DFT results

When the (112) facet of Ta₂Nb₆O in I4/mmm is calculated with r²SCAN, the E_vac − E_F is 3.83 eV.

We ran r2SCAN+rVV10 on Cs₂Ag₂Cu₂TaVTe₈ in P2₁ and found that its cell volume per atom is 32.8 Å³/atom.

When AlBP₂ in I4̄2d is calculated with r2SCAN+rVV10, the net magnetic moment μ is 0.00 μB per atom.

We ran r2SCAN+U on ErNiO₃ (erbium nickelate) in P2₁/c and found that its bulk elastic modulus is 200 GPa.

When the (01-13) surface of In2Ge3SiS2 in P3m1 is calculated with r2SCAN+rVV10 (remark: may be polar), the surface formation energy is 0.97 J/m^2.

When the (112̄0) facet of LiGa₃SnP₄ in P3m1 is calculated with r2SCAN+rVV10, the E_vac − E_F is 5.00 eV.

When Ba₆PdTi₂O₁₁ in Immm (gap: HSE06, wavelength: 589, thickness: 500) is calculated with an independent-particle absorption spectrum (r2SCAN, shifted to HSE06's gap), the calculated blueshift of the optical absorption onset from the electronic band gap is 1.22 eV, the n(589 nm) is 2.20 and the birefringence at 589 nm is 0.118.

We ran r²SCAN on the (111) facet of PbSn₂O₆ in P4₂/mnm (remark: may be polar) and found that its surface formation energy is 1.42 J/m^2.

We ran r²SCAN on PrAuAl in Pnma and found that its bulk elastic modulus is 84 GPa.

We ran r2SCAN with independent particles and HSE06's gap, where absorption reaches 1 per μm on Ca₂Hf₅O₁₂ in P1 (remark: by direct transitions alone, 0.14 eV above the indirect gap) and found that its optical absorption edge taken at α = 1 μm⁻¹ is 6.41 eV.

When Ba₃HgAl₂O₅Te in P2₁3 is calculated with r²SCAN, the formation energy from the elements is -2.66 eV atom⁻¹.

We ran r2SCAN+rVV10 on K₂CuInSb₂ in Ibam and found that its cell volume per atom is 29.3 Å³/atom.

When the (001) surface of Y4Al2O in I4/mmm is calculated with r²SCAN, the E_vac − E_F is 3.06 eV.

When the (111) facet of Ta₅VRe₄ in P4/mmm is calculated with r²SCAN, the surface formation energy is 3.38 J/m^2.

We ran r²SCAN on Zr5Sb3 in P63/mcm and found that its cell volume per atom is 22.6 Å³/atom.

We ran vdW-DF-cx on Sb5Te4 in P-3m1 and found that its density is 6.65 g/cc, its E_compound − E_competing phases is 42 meV per atom and its electronic DOS g(E_F) is 0.47 per eV per atom.

We ran r2SCAN+U on Ni₂Rh₃O₈ in R3̄m and found that its modulus of elasticity in shear is 46 GPa and its Young's modulus is 121 GPa.

When Cs₂BiSb in P2₁/c is calculated with r²SCAN, the formation energy from the elements is -0.57 eV atom⁻¹.

When the (100) facet of Ca₃PbTe₄ in Pm3̄m is calculated with r2SCAN+rVV10, the surface formation energy is 0.43 J/m^2.

We ran r²SCAN on Na₂In₃Ge₃ in P6₃cm and found that its formation energy from the elements is -0.13 eV atom⁻¹.

When AuS in Cccm is calculated with r²SCAN, the cell volume per atom is 29.4 Å³/atom.

When NbMoTcS6 in P1 is calculated with HSE06+D3, the calculated E_g^dir is 1.34 eV, the density is 5.27 g/cc and the E_compound − E_competing phases is -11 meV per atom.

We ran r²SCAN on Sc₆HfZr₆TaN₁₆ in R3̄m and found that its net magnetic moment μ is 0.00 μB per atom.

We ran r²SCAN on the (11-20) surface of GaGePN4 in R3 and found that its surface formation energy is 1.78 J/m^2.